Simulation summary

According to GGA-PBEsol, a (110) slab of L21 HfPd₂Sn (11.5 Å film) has a surface energy per unit area of 1.48 J/m².
At the HISS level, the (100) surface of Ag4Zn3 (I4/mmm) (4.6 Å film) (remark: doubtful: it includes the strain energy of another functional's geometry) shows a surface energy per unit area of 1.04 J/m².